* PbMnO3 [P2/c]: r2SCAN+U+rVV10 resistivity times mean free path along worst axis 113 ×10⁻¹⁶ Ω m², spin polarisation of current 96 %
* Tl2SnCl6 [Fm-3m, #225]: HSE06 theoretical band gap 3.46 eV